Calculated properties

| crystal | symmetry | system | functional | remark | result |
|---|---|---|---|---|---|
| SiGe7 | P-4m2 | -1.5% uniaxial strain along [001] | DFT-r2SCAN | - | E(ε) − E(0) 1.787 meV per atom; longitudinal stress in uniaxial tension (+) or compression (−) -1.513 GPa |
| CZTS | Ama2 | ε_[100] = +1.6%, uniaxial | PET-OMat-S (machine-learned potential) | - | E(ε) − E(0) 0.963 meV per atom; longitudinal stress in uniaxial tension (+) or compression (−) 0.949 GPa |
| LuBiC₃N₆ | R3 | (0001) biaxial strain, ε = +2% | DFT-r2SCAN | - | E(ε) − E(0) 2.743 meV per atom; average in-plane stress (tensile positive) 1.666 GPa |
| KLiCrO4 | I-4 | +2% biaxial strain in the (001) plane | PET-MAD-S 1.6 (machine-learned potential) | - | E(ε) − E(0) 1.459 meV per atom; average in-plane stress (tensile positive) 0.690 GPa |
| ScInAlN₃ (scandium indium aluminum nitride) | P3m1 | ε_[0001] = -1.2%, uniaxial | SevenNet-l3i5 (machine-learned potential) | - | E(ε) − E(0) 0.722 meV per atom; longitudinal stress in uniaxial tension (+) or compression (−) -1.390 GPa |
| In₇GaP₂As₆ | Pmm2 | (001) biaxial strain, ε = +2% | PET-OMat-S (machine-learned potential) | - | E(ε) − E(0) 5.067 meV per atom; average in-plane stress (tensile positive) 1.420 GPa |
| PdAg₂Se (palladium silver selenide) | Cmcm | (001) biaxial strain, ε = -0.75% | PET-OMAD-S (machine-learned potential) | - | E(ε) − E(0) 0.774 meV per atom; average in-plane stress (tensile positive) -0.931 GPa |
| Y3CuSe6 | P-1 | +3% uniaxial strain along [001], other dimensions held | HISS | - | E(ε) − E(0) 6.693 meV per atom; longitudinal stress in uniaxial tension (+) or compression (−) 2.760 GPa |
| Cu₂HgGeSe₂Te₂ | Amm2 | ε = +3.6% along [100], all other strain components zero | DFT-PBEsol | - | E(ε) − E(0) 8.577 meV per atom; longitudinal stress in uniaxial tension (+) or compression (−) 3.037 GPa |
| ScRh₄In₃ intermetallic | R-3m | +2.25% shear deformation between [1-100] and [0001] | DFT-PBEsol | - | E(ε) − E(0) 1.532 meV per atom; tangential stress 1.290 GPa |
| Fe₂Co₃Pt intermetallic | P-3m1 | ε_[0001] = +1.2%, uniaxial | PET-OMat-S (machine-learned potential) | - | E(ε) − E(0) 1.732 meV per atom; longitudinal stress in uniaxial tension (+) or compression (−) 3.671 GPa |
| BaAg₂GeSSe₃ | Cm | ε = -2.25% along [100], all other strain components zero | DFT-r2SCAN | - | E(ε) − E(0) 2.115 meV per atom; longitudinal stress in uniaxial tension (+) or compression (−) -1.081 GPa |
| Hf₂TiCrN₄ (hafnium titanium chromium nitride) | Pmm2 | +1.6% biaxial (100) strain at constant perpendicular cell length | SevenNet-l3i5 (machine-learned potential) | - | E(ε) − E(0) 8.554 meV per atom; average in-plane stress (tensile positive) 7.744 GPa |
| BaMg2Si2O7 | C2/c | +4.5% biaxial strain in the (001) plane, other dimensions held | DFT-r2SCAN | - | E(ε) − E(0) 15.85 meV per atom; average in-plane stress (tensile positive) 2.884 GPa |
| FePtNi₄ intermetallic | Cmmm | +4.5% biaxial (100) strain at constant perpendicular cell length | DFT-r2SCAN | doubtful | E(ε) − E(0) 58.71 meV per atom |
| Ti4Co2AgIn4 | P2/m | +2.4% biaxial strain in the (001) plane, other dimensions held | SevenNet-l3i5 (machine-learned potential) | - | E(ε) − E(0) 11.64 meV per atom; average in-plane stress (tensile positive) 4.023 GPa |